Simulation summary

We ran DD-r2SCANH on trigonal Ca3Ga3Sn2VO14 (space group P321) (remark: doubtful) and found that its extinction coefficient at 589 nm is 0.000. We ran SCAN+rVV10 on tetragonal Nb4CrMoB4 (space group P4/m) and found that its density of states within about 0.2 eV of the Fermi level is 0.312 states/eV per atom.